Computed values

r²SCAN+rVV10 predicts that a surface F atom (bonded to Al; level with the adsorbate-free surface's top heavy atom; one of 3 alike) beside intact adsorbed ZrCl4 on AlN(0001), with three F for every four top Al atoms (coverage 1.00 per nm²) (remark: the slab has an unscreened polarization field; a bond of the surface opens) has a F-Al bond distance of 1.65 Å.